[PET-OMat-S (machine-learned potential)] Ag7Cu (Cmmm), (100) surface, 15.5 Å film: surface energy σ = 0.9 J m⁻²
[DFT-LDA] Ru-Co-Ni compound Ru₂CoNi (P6̄m2), (112̄0) facet, 7.8 Å thick (remark: doubtful: it includes the strain energy of another functional's geometry): surface energy σ = 3.4 J m⁻²
[HSE06 hybrid DFT] Br1 Mg1 Sb1 Se2 (C2/m), (100) facet, 13.0 Å thick: surface energy σ = 0.2 J m⁻²
[r2SCAN meta-GGA] aluminum bismuth oxide AlBiO₄ (Cmmm), (100) facet, 9.7 Å thick: surface energy σ = 1.8 J m⁻²